According to r2SCAN on r2SCAN+rVV10 geometries, a surface Si atom (bonded to H and 3 Si, and to B of the adsorbate; level with the adsorbate-free surface's top heavy atom) beside intact adsorbed BH3 on Si(111) surface with each outermost Si atom capped by one H atom (at a coverage of 0.87/nm²) has a ground-state Bader charge of Si of 0.52 e and a Bader charge of Si with the core hole (hole charge included) of -0.75 e. At the LC-ωPBE-D3(BJ)/SMD//B3LYP-D4 level, the aqueous cleavage of the Sn-O bond of Sn(CH3)2(OH)-OSn(OH)2CH3 (a cluster model of a tin-oxo resist) by OH⁻ (hydrolysis in 1 M etchant with 3 extra explicit solvent waters) (remark: this method missed its lab check; the change with temperature is unreliable; rough, as its top isn't a saddle; the metal has fewer neighbors than in many solids, so may react far more easily than its film; the metal may hold too few waters; ωB97M-V's barriers on metals are below measured ones; forms with a further bridge, which can be much lower, were left out) shows a per-bond log10 TST rate (rate in s⁻¹) for 1 M etchant at T = 80 °C of 10.9. At the r2SCAN+rVV10 level, an adsorbed Ni monomer on Ru(0001) stretched biaxially by 3% shows a d_min(adatom–Ru) at the saddle point of the lowest-energy hopping path of 2.34 angstrom, a height above the topmost atom of the clean surface at the saddle point of the lowest-barrier hop of 1.76 angstrom, a QTAIM (Bader) charge at the saddle point of the lowest-barrier hop of 0.06 e and an adatom local spin magnetic moment, magnitude, by Hirshfeld analysis at the saddle of the minimum-barrier hop of 1.10 μ_B. According to DFT-r2SCAN, a Ga atom (bonded to 5 O; to 4 O without the defect; 2.87 Å from the defect) at interstitial H (charge +1; as a hydroxyl; nearest metals Ga at 2.3 Å, Ga at 2.5 Å, Ga at 2.6 Å, Ga at 2.7 Å and Ga at 2.9 Å) in amorphous In-Ga oxide (In:Ga = 1:5) (remark: not checked against measurements; a learned potential made the glass; without the cell's charged background, about 0.2 eV higher per unit of positive charge; with the core hole its sign may differ) has an initial-state Ga 1s core-level binding energy shift relative to the Ga average in the defect-free film of -0.03 eV and an initial-state gallium 1s core-electron binding energy minus that of the same atom without the defect of 0.22 eV. According to harmonic transition-state theory on optB88-vdW//rev-vdW-DF2, the ALD surface step Al(CH3CH(CH2)CH3)F2* → AlF2* + CH3CH(CH2)CH3* on the Al/Ru-terminated RuAl(110) slab (remark: the same calculation in rev-vdW-DF2 missed its lab check on barriers) has a log10 of the forward rate constant in s⁻¹ at 200 °C of 11.0, a log10 of the forward rate constant in s⁻¹ at 300 °C of 11.3, a log10 of the forward rate constant in s⁻¹ at 400 °C of 11.5, a lg(k_rev/s⁻¹) at 300 °C, site-normalised, unit coverages of 10.1 and a log10 of the reactive sticking coefficient at 300 °C of 0.0. According to HSE06 ΔSCF on r2SCAN+rVV10 geometries, a Mo atom (bonded to 6 C) of intact adsorbed Mo(CO)6 on clean anatase TiO2(101) (at a coverage of 0.86/nm²) (remark: not checked against measurements; less sure for a transition metal in a compound) has a Mo 3d5/2 BE shift from Mo bonded to 6 C in gaseous hexacarbonylmolybdenum of -0.19 eV. According to rev-vdW-DF2, the reaction dmap* → CH3N(CH3)CH2C(CH3)O* + H* on Al/Ni-terminated NiAl(110) precovered with 2.4 dmap per nm² (1.64 nm² cell, dmap: 1-dimethylamino-2-propoxide) (remark: not checked against measurements; the layer rearranges into a higher form than its reference, and a lower one may exist; the layer rearranges into a lower form than its reference; the layer has a lower arrangement that the search missed) has a reaction energy for separately adsorbed reactants and products of 0.41 eV. According to ωB97M-V/SMD//B3LYP-D4, In-N bond breaking by OH⁻(aq) in InN modeled as an InCl2(H2O)-NHIn(OH)2(H2O) cluster (hydrolysis in 1 M etchant with 3 extra explicit solvent waters) (remark: this method missed its lab check; the change with temperature is unreliable; the metal has fewer neighbors than in many solids, so may react far more easily than its film; the metal may hold too few waters; ωB97M-V's barriers on metals are below measured ones; forms with a further bridge, which can be much lower, were left out) has an overall free-energy barrier ΔG‡ (80 °C, largest climb from the reactants or any earlier minimum) of 58.8 kJ mol⁻¹ and a per-bond log10 TST rate (rate in s⁻¹) for 1 M etchant at T = 80 °C of 4.2. According to DFT-HSE06, Si-site As complexed with a C self-interstitial in 4H-silicon carbide (charge-state-specific ground-state geometry) (remark: not checked against measurements) has an acceptor ionization energy (0/-1) of 2.14 eV, a d(E_T − E_V)/dp, 0/-1 level of 3 meV/GPa and a pressure dependence of the (0/-1) level depth below E_C, d(E_C − E_T)/dP of -1 meV/GPa. At the PBE0-D3(BJ)/SMD//B3LYP-D4 level, the aqueous cleavage of the Si-C bond of SiH-CH2 at a corner of the cage Si4(CH2)6, whose other corners bear H (a cluster model of SiC) by acid hydrolysis with H3O⁺ (dissociative reaction path, 1 M etchant, 3 added explicit waters) (remark: this method missed its lab check; the change with temperature is unreliable; probably too high, as the hydronium must stay beside the bond) shows a per-bond log10 TST rate (rate in s⁻¹) for 1 M etchant at T = 80 °C of -14.2 and a per-bond log10 TST rate (rate in s⁻¹) for 1 M etchant at T = 160 °C of -10.8. According to LAK + Landauer transport, C solute at the fcc Rh Σ3 (111)[1-10] STGB (coherent twin) (interstitially segregated, 1.33 solute atoms per square nanometre) (remark: the same calculation in r2SCAN missed its lab check on pure metals' clean boundaries; the solute hardly binds there; the solute's site lies off the boundary plane; may not be converged) has an increase in resistance-area product over the clean boundary of 0.032 fΩ m², an AR of 0.0992 fΩ m², an average reflection probability R of 18.2 % and a Landauer conductance per unit area of 1.832 ×10¹⁵ S/m². At the ωB97M-V//ωB97X-D3(BJ) level, the product complex of the gas-phase ligand exchange GaF3 + Al(N(CH3)2)3 → Ga(N(CH3)2)F2 + Al(N(CH3)2)2F (singlet) (remark: not checked against measurements) shows a 298 K enthalpy referenced to the isolated reactants of -341.3 kJ mol⁻¹. At the r2SCAN+rVV10 on rescaled r2SCAN geometries level, Cl_i diffusion in titanium diboride (TiB2) (No. 191) (remark: not checked against measurements; the barrier for three-dimensional diffusion is at rougher settings; one hop wasn't confirmed by a DFT saddle, so a barrier may be higher) shows a migration barrier for 3D diffusion without ZPE correction of 2.20 eV and a migration energy E_m for three-dimensional diffusion including r2SCAN ZPE of 2.18 eV. According to DFT-r2SCAN, an O atom (bonded to 1 In and 2 Zn; 3.64 Å from the defect) at an O vacancy with one H 3.6 Å away (charge -1; as H on metal; the missing O was bonded to 2 In and 2 Zn; the metals nearest to the vacant site are In at 1.8 Å, In at 2.1 Å, Zn at 2.3 Å, Zn at 2.4 Å and In at 3.5 Å) in a-InGaZnO (In:Ga:Zn = 1:1:4) (remark: such values missed their lab check; a learned potential made the glass; it may ionize in a larger cell; metals trap two of the electrons, and in HSE06 such forms are almost never as stable as charge +1) has a ¹⁷O quadrupole coupling C_Q (eQV_zz/h) of 4.35 MHz and a quadrupolar asymmetry of 0.53. According to TASK, aluminum vacancy (V_Al) in the vicinity of the Al2O3/Al0.25Ga0.75N(0001) interface (6.0 Å into the Al0.25Ga0.75N from interface 1 (Ga-face (0001) Al0.25Ga0.75N against Al2O3), site bonded to 4 N) (remark: one site in one model; the same calculation in HSE06 missed its lab check) has a thermodynamic charge-state transition energy (0/-1) from the valence band top of Al0.25Ga0.75N of 1.07 eV, a thermodynamic charge-state transition energy (-1/-2) from the valence band top of Al0.25Ga0.75N of 1.53 eV and a thermodynamic charge-state transition energy (-2/-3) from the valence band top of Al0.25Ga0.75N of 1.98 eV. At the DFT-r2SCAN level, an O atom (bonded to 2 In and 2 Ga; to 2 In and 1 Ga without the defect; 2.59 Å from the defect) at interstitial H (charge -1; as H on metal; nearest metals Ga at 1.8 Å, In at 1.9 Å, Ga at 2.6 Å, In at 2.8 Å and Zn at 3.5 Å) in InGaZnO4 (amorphous, quench rate = 3 K/ps) (remark: such values missed their lab check; a learned potential made the glass; usually not the lowest form at this charge; includes a lasting rearrangement of the glass) shows a ¹⁷O quadrupole coupling C_Q (eQV_zz/h) of -2.44 MHz and a quadrupolar asymmetry of 0.70. According to r2SCAN-D4/SMD//B3LYP-D4, the aqueous cleavage of the Si-Si bond of SiH3-SiH3 (a cluster model of silicon) by OH⁻ (1 further explicit water, etchant at 1 mol/L, associative path) (remark: this method missed its lab check; with so few waters the separated reactants lie too high, so the etchant seems too reactive) has a free energy of the product complex with respect to the isolated reactants at 25 °C of -84.0 kJ mol⁻¹. At the scalar-relativistic r2SCAN level, an isolated pair of neutral La and Pb atoms (lowest electronic state found, the interaction energy over the bare nuclei's repulsion) (remark: not checked against measurements; r2SCAN's free La atom has a configuration that isn't the lowest in CCSD(T); lacks spin-orbit coupling, which matters here) shows a screening function φ(1.2 Å) of 0.00296, a screening function φ(1.3 Å) of 0.00218, a screening function φ(1.4 Å) of 0.00162, a screening function φ(1.5 Å) of 0.00121, a screening function φ(1.6 Å) of 0.000892 and a screening function φ(1.8 Å) of 0.000462. According to DFT-HSE06, Si-site Mg complexed with Si-site Ti in β-silicon nitride (No. 176) (charge -1, spin 1/2, about C1 symmetry, nucleus: Mg with 4 N at 1.93 to 2.02 Å, part of the defect, 2.02 Å from the atom with the most spin) (remark: the isotropic part lacks core polarization) has an A_iso(²⁵Mg) of 2.75 MHz and a ²⁵Mg axial hyperfine parameter b (A∥ = a + 2b) of -0.17 MHz. According to HSE06 on r2SCAN geometries, a Ga atom (bonded to 4 O at 1.82 to 1.89 Å) (the lower in coupling of 2 such) in a-InGaZnO (In:Ga:Zn = 1:4:1) (no defects, quench #3) (remark: such values missed their lab check; a learned potential made the glass) has a ⁷¹Ga quadrupolar coupling constant C_Q of -18.3 MHz. At the rev-vdW-DF2 level, SiH3CH3 adsorbed on Si-terminated tetragonal WSi2(112) precovered with 6.4 Br per nm² (1.24 nm² cell) (remark: this method missed its lab check on clean surfaces; the surface itself rearranges; the layer has a lower arrangement that the search missed) shows an E_ads (negative if bound) of -0.27 eV and an adsorption energy relative to that on the clean surface (positive = destabilized) of 0.04 eV. At the DFT-r2SCAN level, an O atom (bonded to 3 Ga; 3.18 Å from the defect) at an O vacancy with two H 3.5 and 4.1 Å away (charge 0; as two H on metals; the missing O was bonded to 1 In and 2 Ga; the metals nearest to the vacant site are Ga at 2.0 Å, In at 2.0 Å, Ga at 2.3 Å, In at 3.0 Å and In at 3.5 Å) in In-Ga-O in the amorphous phase (In:Ga at. ratio 1:2) (remark: such values missed their lab check; a learned potential made the glass) shows a ¹⁷O quadrupole coupling C_Q (eQV_zz/h) of 6.38 MHz and a quadrupolar asymmetry of 0.22. At the DFT-PBEsol level, the band of the symmetric N-C stretch of CH3 bonded to N (3 modes per cell) at the reacting site before the step O-Mo(NMe2)3* → O-MoH(NMe2)2* + MeN=CH2 (earlier: Mo(NMe2)4 binds at O-H and loses NMe2 as HNMe2) on SiO2(101) (α-cristobalite, 4.9 single silanols/nm²) (cell covering 1.6 square nanometres) (remark: such values missed their lab check in r2SCAN+rVV10) shows an ω_harm (intensity-weighted mean) of 926 1/cm. According to LAK on r2SCAN geometries, an O atom (bonded to 2 In and 2 Zn; 2.89 Å from the defect) at interstitial H (charge -1; as H on metal; nearest metals Zn at 1.6 Å, Zn at 1.8 Å, Zn at 2.9 Å, In at 2.9 Å and In at 3.1 Å) in amorphous In-Zn oxide (In:Zn = 2:1) (remark: such values missed their lab check; a learned potential made the glass; usually not the lowest form at this charge) has a ¹⁷O quadrupole coupling C_Q (eQV_zz/h) of 1.59 MHz.